Computed values

the gas-phase dissociative electron attachment e⁻ + MoH2Cl → MoHCl + H⁻ / CCSD(T)//ωB97X-D3(BJ) (remark: not checked against measurements) / thermodynamic threshold (T = 0 K): 1.73 eV
electron-impact fragmentation of SiO(OH)2 gas into the cation Si(OH)2⁺ and the atomic anion O⁻ / ωB97M-V//ωB97X-D3(BJ) (remark: not checked against measurements) / thermodynamic threshold (T = 0 K): 13.27 eV
the gas-phase dissociative ionization e⁻ + NH2OH → HONH + H⁺ + 2 e⁻, parent molecule: hydroxylamine / r²SCAN-D4//ωB97X-D3(BJ) / thermodynamic threshold (T = 0 K): 16.95 eV
gas-phase dissociative ionization e⁻ + Ir(acac)(chd) → Ir(acac) + chd⁺ + 2 e⁻, acac: acetylacetonato, chd: 1,3-cyclohexadiene / PBE0-D3(BJ)//ωB97X-D3(BJ) (remark: not checked against measurements) / thermodynamic threshold (T = 0 K): 12.16 eV
gas-phase dissociative electron attachment e⁻ + SnMe3Et → SnMe2Et⁻ + CH3 / r²SCAN-D4//ωB97X-D3(BJ) (remark: not checked against measurements) / thermodynamic threshold (T = 0 K): 1.15 eV
reaction SiHCl2Br(g) + e⁻ → SiHCl2⁺(g) + Br(g) + 2e⁻ / PBE0-D3(BJ)//ωB97X-D3(BJ) (remark: not checked against measurements) / thermodynamic threshold (T = 0 K): 11.79 eV
production of NCO⁻ plus GeCl3 by dissociative attachment of a free electron to vapor-phase GeCl3(NCO) / PBE0-D3(BJ)//ωB97X-D3(BJ) (remark: not checked against measurements) / thermodynamic threshold (T = 0 K): 0.39 eV
the gas-phase dissociative electron attachment e⁻ + RuHCl2 → RuHCl⁻ + Cl / B2GP-PLYP-D3(BJ)//ωB97X-D3(BJ) (remark: not checked against measurements) / thermodynamic threshold (T = 0 K): 1.55 eV
the gas-phase dissociative ionization e⁻ + RuHF3 → RuHF2⁺ + F + 2 e⁻ / r²SCAN-D4//ωB97X-D3(BJ) (remark: not checked against measurements; a ground state's spin is unsure) / thermodynamic threshold (T = 0 K): 13.63 eV
loss of H⁻ from WH2Cl3 on gas-phase electron attachment to leave neutral WHCl3 / r²SCAN-D4//ωB97X-D3(BJ) (remark: not checked against measurements; a structure keeps a stray imaginary mode) / thermodynamic threshold (T = 0 K): 1.54 eV
gas-phase ion-pair formation e⁻ + IrCp(NCMe) → Ir(NCMe)⁺ + Cp⁻ + e⁻, NCMe: acetonitrile / r²SCAN-D4//ωB97X-D3(BJ) (remark: not checked against measurements) / thermodynamic threshold (T = 0 K): 8.94 eV
electron-induced loss of a singly charged hydrogen cation from gas-phase SeHF leaving neutral SeF and 2 free electrons / PBE0-D3(BJ)//ωB97X-D3(BJ) (remark: not checked against measurements) / thermodynamic threshold (T = 0 K): 16.62 eV
gas-phase dissociative ionization e⁻ + BMe2(OH) → BMe(OH)⁺ + CH3 + 2 e⁻ / ωB97M-V//ωB97X-D3(BJ) (remark: not checked against measurements) / thermodynamic threshold (T = 0 K): 10.50 eV
gas-phase dissociative electron attachment e⁻ + c-C2H4O → C2H3O (SMILES [CH]1CO1) + H⁻, parent molecule: ethylene oxide / PBE0-D3(BJ)//ωB97X-D3(BJ) (remark: not checked against measurements) / thermodynamic threshold (T = 0 K): 3.68 eV
gas-phase dissociative electron attachment e⁻ + SiBr(NMe2)3 → Si(NMe2)3⁻ + Br / PBE0-D3(BJ)//ωB97X-D3(BJ) (remark: not checked against measurements) / thermodynamic threshold (T = 0 K): 3.41 eV
the gas-phase dissociative electron attachment e⁻ + TeCl(NCO) → TeCl⁻ + NCO / r²SCAN-D4//ωB97X-D3(BJ) (remark: not checked against measurements) / thermodynamic threshold (T = 0 K): 0.15 eV
dissociative (e,2e) reaction of gas-phase OsS yielding Os⁺ and atomic S / B2GP-PLYP-D3(BJ)//ωB97X-D3(BJ) (remark: not checked against measurements; includes a large, rough spin-orbit shift) / thermodynamic threshold (T = 0 K): 12.51 eV
electron-impact fragmentation of GeS2 gas into the cation GeS⁺ and the atomic anion S⁻ / CCSD(T)//ωB97X-D3(BJ) (remark: not checked against measurements) / thermodynamic threshold (T = 0 K): 10.62 eV
gas-phase dissociative electron attachment e⁻ + n-Si4H10 → SiH3SiH2SiH2 + SiH3⁻, parent molecule: tetrasilane / PBE0-D3(BJ)//ωB97X-D3(BJ) (remark: not checked against measurements) / thermodynamic threshold (T = 0 K): 1.78 eV
gas-phase dissociative ionization e⁻ + AcOEt → OEt + CH3CO⁺ + 2 e⁻, parent molecule: ethyl acetate / B2GP-PLYP-D3(BJ)//ωB97X-D3(BJ) (remark: this method's mean absolute error is over its lab check's limit; a structure keeps a stray imaginary mode) / thermodynamic threshold (T = 0 K): 11.07 eV
gas-phase dissociative electron attachment e⁻ + InH2(OSiMe3) → InH(OSiMe3)⁻ + H / CCSD(T)//ωB97X-D3(BJ) (remark: not checked against measurements) / thermodynamic threshold (T = 0 K): 0.83 eV
gas-phase dissociative ionization e⁻ + Si(nPr)(OMe)3 → Si(nPr)(OMe)2⁺ + OCH3 + 2 e⁻ / r²SCAN-D4//ωB97X-D3(BJ) (remark: not checked against measurements) / thermodynamic threshold (T = 0 K): 10.76 eV
loss of F⁻ from ZrF3 on gas-phase electron attachment to leave neutral ZrF2 / PBE0-D3(BJ)//ωB97X-D3(BJ) (remark: not checked against measurements; a ground state's spin is unsure) / thermodynamic threshold (T = 0 K): 3.55 eV
gas-phase dissociative electron attachment e⁻ + InMe2(NCO) → InMe(NCO) + CH3⁻ / PBE0-D3(BJ)//ωB97X-D3(BJ) (remark: not checked against measurements) / thermodynamic threshold (T = 0 K): 2.65 eV